First-principles data

ordered LiGa0.5Al0.5O2 in Pc, no. 7; r2SCAN+rVV10; density ρ: 3.53 g/cm3; ΔE vs. competing phases: 14 meV per atom; cohesive energy: 5.30 eV per atom
RbKPdTe2 in Cmc21; PBE; density ρ: 4.32 g/cm3; ΔE vs. competing phases: 31 meV per atom; cohesive energy: 2.82 eV per atom
Li3AlF6 in R3, no. 146; PBEsol; density ρ: 2.88 g/cm3
RbPb(CO3)F in P-6m2; r2SCAN; density ρ: 5.13 g/cm3; ΔE vs. competing phases: -26 meV per atom; cohesive energy: 4.87 eV per atom